- low-density a-InGaZnO4 (ρ = 5.53 g/cm³), O atom (bonded to 1 In, 1 Ga and 1 Zn; 3.31 Å from the defect) at an O vacancy (charge +2; the missing O was bonded to 3 Ga and 1 Zn; nearest metals Ga at 2.1 Å, Zn at 2.3 Å, Ga at 2.4 Å, Ga at 2.4 Å and Ga at 3.1 Å): LAK on r2SCAN geometries (remark: such values missed their lab check; a learned potential made the glass) quadrupole coupling C_Q of ¹⁷O 3.61 MHz